Simulation summary

Formula, Symmetry, Method, Average spacing between adjacent layers [Å]
TeSeO6, C2, r²SCAN+D3(BJ), 4.682
MoSnS4, "Cm, no. 8", PBE+D3(BJ), 5.625